DFT results

TASK predicts that CdO₄Sn₃ (Pmm2) (remark: doubtful: the gap is so narrow that the bands may be inverted) has a m_e* of 0.39 m0.

r2SCAN+D3(BJ)-ATM gives Ca₂O₃Zn (Pnma) a m_e* of 0.40 m0.

LDA gives ordered MgS₀.₂₅Se₀.₂₅Te₀.₅ (R3m) a m_e* of 0.20 m0.

PBEsol predicts that MgS₃Sr₂ (P3̄m1) has a m_e* of 0.42 m0.

LDA (VWN) gives ordered MgHf₀.₅Ti₀.₅N₂ (P2/m) (remark: doubtful) a m_e* of 0.39 m0.

AM05 predicts that As₂Sr₃ (P3̄m1) has a m_e* of 0.43 m0.

PBEsol+D3(BJ) gives ordered Mg₀.₅Zn₀.₅GeAs₂ (I4̄) a m_e* of 0.04 m0.

r²SCAN gives Cd₅MgSTe₅ (P3m1) a m_e* of 0.15 m0.

PBEsol+SOC gives Al6AsSb5 (P3m1) (remark: doubtful: the gap is so narrow that the bands may be inverted) a m_e* of 0.11 m0.

r²SCAN predicts that YScSbAsO8 (I-4m2) has a m_e* of 0.56 m0.

r2SCAN+rVV10 predicts that Li₄PbSb₂ (R3̄m) has a m_e* of 0.22 m0.

r²SCAN predicts that AlCaCl₅FIn (P1) has a m_e* of 1.07 m0.

HLE17 predicts that RbNaS (F-43m) has a m_e* of 0.41 m0.

PBEsol predicts that Hf₂N₄OSTi₂ (Amm2) (remark: doubtful) has a m_e* of 0.28 m0.

HSE06 predicts that KLi₂Sb (R3m) has a m_e* of 0.23 m0.

LDA predicts that AlB₂Ga₂P₅ (R3m) has a m_e* of 0.38 m0.

r²SCAN gives CaNa₂O₂ (P3̄m1) a m_e* of 0.41 m0.

MGGAC predicts that ordered K₁.₅Na₀.₅S (P4̄m2) has a m_e* of 0.39 m0.

PBEsol predicts that Na₂Te₄TiTl₂ (C222) (remark: doubtful) has a m_e* of 1.56 m0.

optB88-vdW gives NaInW2O8 (P-3m1) (remark: doubtful) a m_e* of 1.10 m0.

r2SCAN+rVV10 predicts that LiSeTeY (P3m1) (remark: doubtful) has a m_e* of 0.90 m0.

PBEsol predicts that AuNaSe₂Sr (P2/c) has a m_e* of 0.43 m0.

PBEsol gives Al₂HfMgO₆ (R3) a m_e* of 0.62 m0.

r²SCAN predicts that Mg3Se2Te (Imm2) has a m_e* of 0.21 m0.

MVS predicts that SrSnSeO6 (P312) has a m_e* of 0.52 m0.

r²SCAN gives Mg2AgAlSe4 (I-42m) a m_e* of 0.19 m0.

BEEF-vdW predicts that ordered SrZn₀.₅Cd₀.₅OS (Cm) has a m_e* of 0.28 m0.

LDA predicts that AlCdPS (R3m) has a m_e* of 0.17 m0.

v2-sregTM gives PPdSc (F4̄3m) a m_e* of 0.72 m0.

MS0 predicts that CaCdS₃Zn (Cm) has a m_e* of 0.26 m0.

rMS-RPBEl predicts that Mg2MoO5 (Cmcm) has a m_e* of 1.42 m0.

HSE06 predicts that AlGa₃NP₃ (Pmm2) has a m_e* of 0.21 m0.